The band of the O-H stretch of OH bonded to La and Si (one mode per cell) at the reacting site after the step La-O-H* + HfCl4 → La-O-HfCl3* + HCl (earlier: LaCp3 binds at O-H and loses Cp as CpH, then H2O replaces the grafted group's Cp with OH, releasing CpH (twice)) on α-cristobalite SiO2(101) surface with 4.9 single silanol groups per nm² (1.6 nm² per periodic cell) was studied in rev-vdW-DF2 (remark: not checked against measurements; the product may have lower forms), where its IR intensity per cell with the field normal to the surface equals 2.3 km/mol.

Within r2SCAN+rVV10, the band of the antisymmetric N-H stretch of weakly hydrogen-bonded NH2 bonded to Hf and Si (the higher in wavenumber of 2 such; one mode per cell) at the reacting site before the step N-HfCl(NH2)2* + NH3 → N-Hf(NH2)3* + HCl (earlier: HfCl4 binds at N-H and loses Cl as HCl, then NH3 replaces the grafted group's Cl with NH2, releasing HCl (twice)) on (0001)-oriented β-Si3N4 with 6.0 NH2 and 6.0 NH surface species per nm² (1.5 nm² per periodic cell) (remark: not checked against measurements) is found to have an IR intensity per cell with the field normal to the surface of 6.0 km/mol.

Within r2SCAN+rVV10, the band of the Ga-O stretch of O bonded to Al and Ga (mixed with the Al-O stretch of O bonded to Al and Ga; one mode per cell) at the reacting site after the step AlMe2* → AlMe* + Me* (earlier: AlMe3 monomer dissociates at its bond to Me) on pristine amorphous InGaZnO4 (1.2 nm² per periodic cell) (remark: not checked against measurements; one small patch, and a learned potential made the glass; the product may have lower forms) is found to have an IR intensity per cell with the field normal to the surface of 4.3 km/mol.

Within rev-vdW-DF2, the band of the antisymmetric N-C stretch of CH3 bonded to N (2 modes per cell) at the reacting site after the step Si-H* + HfCp(NMe2)3 → Si-Hf(C5H5)(NMe2)2* + HNMe2 on H-terminated Si(100)-(2×1) (one H per dimer atom) (1.2 nm² per periodic cell) (remark: not checked against measurements; the product may have lower forms) is found to have an IR intensity per cell with the field normal to the surface of 12 km/mol.

Within PBEsol, the band of the C-H stretch of CH bonded to two C and three Mo (the lower in wavenumber of 2 such; one mode per cell) at the reacting site after the step Pt(MeCp)Me3 → Pt(MeCp)Me2* + Me* on clean (110) surface of molybdenum (1.1 nm² per periodic cell) (remark: not checked against measurements; other bonds also changed, which the equation doesn't show; the product may have lower forms) is found to have an IR intensity per cell with the field normal to the surface of 0.0 km/mol.

The band of the Ru-C stretch of CH bonded to two C and Ru (mixed with the antisymmetric Ru-C stretch of C bonded to two C and three Ru; one mode per cell) at the reacting site after the step RuCp2 → C10H9Ru* + H* (RuCp2 dissociates at a C-H bond of a ring) on Ru(0001) covered by a quarter monolayer of hcp-hollow O in a (2×2) structure (1.0 nm² per periodic cell) was studied in r2SCAN+rVV10 (remark: not checked against measurements; the product may have lower forms), where its IR intensity per cell with the field normal to the surface equals 7.3 km/mol.